Calculated properties

Formula; Case; Functional; Remark; Principal ²⁹Si hyperfine value (smallest in size) [MHz]; Principal ²⁹Si hyperfine value (middle in size) [MHz]; Principal ²⁹Si hyperfine value (largest in size) [MHz]
Si; interstitial Al (Al_i), charge +2, spin 1/2, about Td symmetry, nucleus: Si with 4 Si at 2.36 to 2.43 Å and 1 Al at 2.48 Å, 2.48 Å from the atom with the most spin, mean of 4 alike; HSE06; the isotropic part lacks core polarization; -56.0; -58.2; -58.2
4H-CSi; Cl atom occupying a C lattice site paired with a Si vacancy (Cl_C–V_Si), 4H polytype, charge +2, spin 3/2, on the hexagonal site of Si and the quasi-cubic site of C, about Cs symmetry, nucleus: Si with 4 C at 1.85 to 1.89 Å, 1.85 Å from the atom with the most spin, mean of 2 alike; HSE06; "a state with opposed spins is lower; the ground state is unsure; the isotropic part lacks core polarization"; 10.8; 10.9; 11.2